Simulation summary

Task: estimate the r2SCAN result for Al1 Pd3 Zr2 (P6_3/mmc).
Answer: mean atomic volume 17.1 Å³ per atom

Q: What does r2SCAN give for Cl2 Lu2 O7 Ta2 (C2/m)?
A: The mean atomic volume is 13.8 Å³ per atom.

Q: What does r2SCAN give for Co1 Fe1 Si1 (P-62m)?
A: The mean atomic volume is 11.4 Å³ per atom.

Task: estimate the r2SCAN result for LaCoIrP2 (I-4m2).
Answer: mean atomic volume 17.1 Å³ per atom

Q: What does r²SCAN+rVV10 give for Ag1 Bi4 Rh3 Sr2 (P-4m2)?
A: The mean atomic volume is 24.6 Å³ per atom.

Q: What does r2SCAN give for In1 Mg5 Sc6 (Cmmm)?
A: The mean atomic volume is 23.0 Å³ per atom.

Task: estimate the r²SCAN+rVV10 result for Ba1 Sb2 Te4 (Cmcm).
Answer: mean atomic volume 35.3 Å³ per atom

Task: estimate the r2SCAN result for Be2 F8 In1 K1 (C2/m).
Answer: mean atomic volume 14.3 Å³ per atom

Q: What does r2SCAN give for Cu5 Ti1 Zn2 (I4/mmm)?
A: The mean atomic volume is 12.6 Å³ per atom.

Q: What does r²SCAN+rVV10 give for Br6 Cs1 Na1 Nb1 (P-31c)?
A: The mean atomic volume is 38.7 Å³ per atom.

Task: estimate the r²SCAN+U result for Ag1 Cl5 Cu1 Na2 (Cmc2_1).
Answer: mean atomic volume 23.2 Å³ per atom

Task: estimate the r²SCAN+rVV10 result for Au2 Ge1 S4 Sr1 (I222).
Answer: mean atomic volume 23.6 Å³ per atom

Task: estimate the r²SCAN+rVV10 result for Ag1 Ba2 Bi3 Pt4 (P-4m2).
Answer: mean atomic volume 25.1 Å³ per atom

Task: estimate the r2SCAN result for Ge2 La1 Sc1 (Pnma).
Answer: mean atomic volume 23.4 Å³ per atom

Task: estimate the r2SCAN result for Cu1 Ho1 Pb1 (P6_3/mmc).
Answer: mean atomic volume 22.1 Å³ per atom

Q: What does r2SCAN give for Co1 Pd5 Se1 (P4/mmm)?
A: The mean atomic volume is 15.6 Å³ per atom.

Q: What does r2SCAN give for Au1 O1 Rb5 (C2/c)?
A: The mean atomic volume is 48.0 Å³ per atom.

Task: estimate the r²SCAN+U result for Cl8 Co1 Li3 Na3 (R-3m).
Answer: mean atomic volume 20.3 Å³ per atom

Task: estimate the r2SCAN result for Pd2 Sn1 U2 (P4/mbm).
Answer: mean atomic volume 22.8 Å³ per atom

Task: estimate the r2SCAN result for Rb2LiCuCl6 (Fm-3m).
Answer: mean atomic volume 24.0 Å³ per atom

Q: What does r2SCAN give for Fe4 Ga8 La1 (I4/mmm)?
A: The mean atomic volume is 15.4 Å³ per atom.

Q: What does r2SCAN give for C3 Hf4 S3 Ti2 (C2/c)?
A: The mean atomic volume is 14.1 Å³ per atom.

Task: estimate the r²SCAN+rVV10 result for In1 Sb2 Se6 Tl3 (C2/m).
Answer: mean atomic volume 27.7 Å³ per atom

Task: estimate the r²SCAN+rVV10 result for Ba2 Bi4 Sb1 (I4/mmm).
Answer: mean atomic volume 36.4 Å³ per atom